{"compound": "Cs2Au2SnS4", "space_group": "Fddd", "system": "holes", "method": "r2SCAN + spin-orbit coupling", "(PF/τ)_max (300 K) [×10¹⁰ W/(m K² s)]": 11, "(PF/τ)_max (600 K) [×10¹⁰ W/(m K² s)]": 15, "(PF/τ)_max (900 K) [×10¹⁰ W/(m K² s)]": 16}
{"compound": "elpasolite YNaCs₂F₆", "space_group": "#225", "system": "holes in the valence band", "method": "r2SCAN + spin-orbit coupling", "remark": "The holes are so heavy that they may hop rather than move in bands, which the calculation assumes", "(PF/τ)_max (300 K) [×10¹⁰ W/(m K² s)]": 16, "(PF/τ)_max (600 K) [×10¹⁰ W/(m K² s)]": 18, "(PF/τ)_max (900 K) [×10¹⁰ W/(m K² s)]": 17}
{"compound": "AuLiF₆", "space_group": "#148", "system": "free carriers (electrons)", "method": "r2SCAN + spin-orbit coupling", "remark": "The electrons are so heavy that they may hop rather than move in bands, which the calculation assumes", "(PF/τ)_max (300 K) [×10¹⁰ W/(m K² s)]": 18, "(PF/τ)_max (600 K) [×10¹⁰ W/(m K² s)]": 15, "(PF/τ)_max (900 K) [×10¹⁰ W/(m K² s)]": 12}
{"compound": "ScCuOSe", "space_group": "#129", "system": "holes in the valence band", "method": "r2SCAN + spin-orbit coupling", "(PF/τ)_max (300 K) [×10¹⁰ W/(m K² s)]": 23, "(PF/τ)_max (600 K) [×10¹⁰ W/(m K² s)]": 49, "(PF/τ)_max (900 K) [×10¹⁰ W/(m K² s)]": 67}
{"compound": "Dy₂O₃", "space_group": "#164", "system": "free carriers (electrons)", "method": "r2SCAN + spin-orbit coupling", "(PF/τ)_max (300 K) [×10¹⁰ W/(m K² s)]": 7.1, "(PF/τ)_max (600 K) [×10¹⁰ W/(m K² s)]": 25, "(PF/τ)_max (900 K) [×10¹⁰ W/(m K² s)]": 51}
{"compound": "ordered BeSe₀.₅S₀.₅", "space_group": "#115", "system": "free carriers (electrons)", "method": "r2SCAN + spin-orbit coupling", "maximum power factor divided by relaxation time at 300 K with a Seebeck coefficient magnitude of at least 100 μV/K [×10¹⁰ W/(m K² s)]": 2.5, "maximum power factor divided by relaxation time at 600 K with a Seebeck coefficient magnitude of at least 100 μV/K [×10¹⁰ W/(m K² s)]": 10, "maximum power factor divided by relaxation time at 900 K with a Seebeck coefficient magnitude of at least 100 μV/K [×10¹⁰ W/(m K² s)]": 25}
{"compound": "BiLaO₄", "space_group": "#88", "system": "free carriers (electrons)", "method": "r2SCAN + spin-orbit coupling", "(PF/τ)_max (300 K) [×10¹⁰ W/(m K² s)]": 2.7, "(PF/τ)_max (600 K) [×10¹⁰ W/(m K² s)]": 7.3, "(PF/τ)_max (900 K) [×10¹⁰ W/(m K² s)]": 13}
{"compound": "SiS2", "space_group": "P21/c", "system": "electrons", "method": "HSE06 + spin-orbit coupling", "maximum power factor divided by relaxation time at 300 K with a Seebeck coefficient magnitude of at least 100 μV/K [×10¹⁰ W/(m K² s)]": 4.0}
{"compound": "Ba2LaTaO6", "space_group": "P21/c", "system": "holes", "method": "r2SCAN + spin-orbit coupling", "(PF/τ)_max (300 K) [×10¹⁰ W/(m K² s)]": 20, "(PF/τ)_max (600 K) [×10¹⁰ W/(m K² s)]": 30, "(PF/τ)_max (900 K) [×10¹⁰ W/(m K² s)]": 35}
{"compound": "CaPo", "space_group": "#225", "system": "free carriers (electrons)", "method": "r2SCAN + spin-orbit coupling", "remark": "The undoped crystal's own electrons and holes change the coefficient by 10 μV/K or more up to 10¹⁸ per cm³ at 900 K, and the second set's often at heavier doping and lower temperature too. Those values hang on the gap, and on giving electrons and holes the same relaxation time. r2SCAN usually makes a gap too narrow. HSE06 gives these bands a gap of 1.21 eV", "(PF/τ)_max (300 K) [×10¹⁰ W/(m K² s)]": 11, "(PF/τ)_max (600 K) [×10¹⁰ W/(m K² s)]": 29, "(PF/τ)_max (900 K) [×10¹⁰ W/(m K² s)]": 51}
{"compound": "Cs₂PSe₅", "space_group": "#2", "system": "free carriers (electrons)", "method": "r2SCAN + spin-orbit coupling", "(PF/τ)_max (300 K) [×10¹⁰ W/(m K² s)]": 6.9, "(PF/τ)_max (600 K) [×10¹⁰ W/(m K² s)]": 10, "(PF/τ)_max (900 K) [×10¹⁰ W/(m K² s)]": 10}
{"compound": "ThReB4", "space_group": "Cmmm", "system": "electrons", "method": "HSE06 + spin-orbit coupling", "(PF/τ)_max (300 K) [×10¹⁰ W/(m K² s)]": 0.35, "(PF/τ)_max (600 K) [×10¹⁰ W/(m K² s)]": 1.3, "(PF/τ)_max (900 K) [×10¹⁰ W/(m K² s)]": 2.2}
{"compound": "pyrite-type RuS₂", "space_group": "#205", "system": "holes in the valence band", "method": "r2SCAN + spin-orbit coupling", "remark": "The undoped crystal's own electrons and holes change the coefficient by 10 μV/K or more up to 10¹⁸ per cm³ at 600 K and up to 10¹⁹ at 900 K, and the second set's often at heavier doping and lower temperature too. Those values, of which some even have their sign reversed, hang on the gap, and on giving electrons and holes the same relaxation time. r2SCAN usually makes a gap too narrow. HSE06 gives these bands a gap of 1.72 eV", "(PF/τ)_max (300 K) [×10¹⁰ W/(m K² s)]": 38, "(PF/τ)_max (600 K) [×10¹⁰ W/(m K² s)]": 58, "(PF/τ)_max (900 K) [×10¹⁰ W/(m K² s)]": 64}
{"compound": "ordered Mg₀.₅Cd₀.₅GeAs₂", "space_group": "#82", "system": "free carriers (electrons)", "method": "HSE06 + spin-orbit coupling", "maximum power factor divided by relaxation time at 300 K with a Seebeck coefficient magnitude of at least 100 μV/K [×10¹⁰ W/(m K² s)]": 1.1}
{"compound": "Cd2ZnO3", "space_group": "Imm2", "system": "holes", "method": "r2SCAN + spin-orbit coupling", "remark": "The undoped crystal's own electrons and holes change the coefficient by 10 μV/K or more up to 10¹⁸ per cm³ at 300 K, up to 10²⁰ at 600 K and up to 10²⁰ at 900 K, and the second set's often at heavier doping and lower temperature too. Those values, of which some even have their sign reversed, hang on the gap, and on giving electrons and holes the same relaxation time. r2SCAN usually makes a gap too narrow. HSE06 gives these bands a gap of 1.25 eV", "(PF/τ)_max (300 K) [×10¹⁰ W/(m K² s)]": 19, "(PF/τ)_max (600 K) [×10¹⁰ W/(m K² s)]": 50, "(PF/τ)_max (900 K) [×10¹⁰ W/(m K² s)]": 75}
{"compound": "Sn(SO3)2", "space_group": "P21/c", "system": "holes", "method": "HSE06 + spin-orbit coupling", "(PF/τ)_max (300 K) [×10¹⁰ W/(m K² s)]": 6.4, "(PF/τ)_max (600 K) [×10¹⁰ W/(m K² s)]": 14, "(PF/τ)_max (900 K) [×10¹⁰ W/(m K² s)]": 19}